Simulation summary

Q: What does r2SCAN give for L12 TaIr3?
A: The total magnetic moment per atom is 0.00 μB per atom.

Task: estimate the r2SCAN result for LiSr3NbO6 (R-3c, #167).
Answer: total magnetic moment per atom 0.00 μB per atom

Q: What does PBE give for TlNi2S2 (I4/mmm, #139)?
A: The total magnetic moment per atom is 0.00 μB per atom.

Task: estimate the r2SCAN result for InGa3N4 (P63mc, #186).
Answer: total magnetic moment per atom 0.00 μB per atom

Task: estimate the r²SCAN+rVV10 result for YWTc2 (Fm-3m, #225).
Answer: total magnetic moment per atom 0.00 μB per atom

Task: estimate the r2SCAN result for Ti2InB2 (P-6m2, #187).
Answer: total magnetic moment per atom 0.00 μB per atom

Q: What does PBEsol give for calcium silicon nitride (P212121, #19)?
A: The total magnetic moment per atom is 0.00 μB per atom.

Q: What does r²SCAN+rVV10 give for Hf2TcPd (Fm-3m)?
A: The total magnetic moment per atom is 0.00 μB per atom.

Q: What does r2SCAN give for Sm2MgSiO6 (R-3) (remark: 4f moments left out)?
A: The total magnetic moment per atom is 0.00 μB per atom.

Task: estimate the r²SCAN+rVV10 result for α-ditantalum carbide (P-3m1, #164).
Answer: total magnetic moment per atom 0.00 μB per atom

Task: estimate the r²SCAN+rVV10 result for ZrGeTe (P4/nmm, #129).
Answer: total magnetic moment per atom 0.00 μB per atom

Task: estimate the r²SCAN+rVV10 result for LaZnSb2 (P4/nmm, #129).
Answer: total magnetic moment per atom 0.00 μB per atom

Task: estimate the r²SCAN+U result for BaGd2NiO5 (Immm, #71).
Answer: total magnetic moment per atom 0.00 μB per atom

Task: estimate the r²SCAN+rVV10 result for Cu4BrCl3 (P-43m).
Answer: total magnetic moment per atom 0.00 μB per atom

Q: What does r2SCAN give for trititanium tetranitride (C2/c, #15)?
A: The total magnetic moment per atom is 0.00 μB per atom.

Q: What does r²SCAN+rVV10 give for Ca3La8N9H2 (R3m, #160)?
A: The total magnetic moment per atom is 0.02 μB per atom.

Task: estimate the r²SCAN+rVV10 result for BaNiSn3 (I4mm).
Answer: total magnetic moment per atom 0.00 μB per atom

Task: estimate the r2SCAN result for AcCo2As2 (I4/mmm) (remark: the magnetic order is undecided).
Answer: total magnetic moment per atom 0.40 μB per atom

Task: estimate the r²SCAN+rVV10 result for vacancy-ordered double perovskite caesium hafnium chloride.
Answer: total magnetic moment per atom 0.00 μB per atom

Task: estimate the r2SCAN result for Sr2PtAu (Fm-3m, #225).
Answer: total magnetic moment per atom 0.00 μB per atom

Q: What does r²SCAN+rVV10 give for CdBeSiSe4 (I-4, #82)?
A: The total magnetic moment per atom is 0.00 μB per atom.

Task: estimate the r²SCAN+U result for Ca3CoScO6 (R-3c, #167).
Answer: total magnetic moment per atom 0.00 μB per atom

Task: estimate the r²SCANh result for ThRuC2 (Amm2, #38).
Answer: total magnetic moment per atom 0.00 μB per atom

Q: What does r²SCAN+rVV10 give for LiVSe2 (P63/mmc, #194) (remark: the magnetic order is undecided)?
A: The total magnetic moment per atom is 0.00 μB per atom.

Task: estimate the r2SCAN result for BaLa2CdO5 (I4/mcm, #140).
Answer: total magnetic moment per atom 0.00 μB per atom

Q: What does PBE give for SrNbB4 (P6/mmm)?
A: The total magnetic moment per atom is 0.00 μB per atom.

Q: What does r2SCAN give for Be3(BO3)2 (I-43m, #217)?
A: The total magnetic moment per atom is 0.00 μB per atom.

Task: estimate the vdW-DF-cx result for Zr2Br6Cl (C2/m).
Answer: total magnetic moment per atom 0.00 μB per atom

Task: estimate the r2SCAN result for CrVO5 (Cm, #8).
Answer: total magnetic moment per atom 0.00 μB per atom

Q: What does r²SCAN+rVV10 give for SnSbTe (P3m1, #156)?
A: The total magnetic moment per atom is 0.00 μB per atom.

Task: estimate the r2SCAN result for Rb2Si3B2O10 (Cc).
Answer: total magnetic moment per atom 0.00 μB per atom

Task: estimate the r²SCAN+rVV10 result for Sc2RuTl (P4/mmm, #123).
Answer: total magnetic moment per atom 0.00 μB per atom